Simulation summary

compound & system & method & remark & +3/+2 transition energy with respect to the valence-band top of monoclinic HfO2 [eV] & +2/+1 transition energy with respect to the valence-band top of monoclinic HfO2 [eV] \\
\hline
V_O–H complex near the m-HfO2(001)/a-SiO2 interface & 0.5 Å from interface 2, on the monoclinic HfO2 side & HSE06 hybrid DFT & one site in one model; a metastable level; the passivant doesn't stay bonded at the defect; includes a wider rearrangement of the stack; its depth differs with its charge; this method missed its lab check & 3.11 & 2.04 \\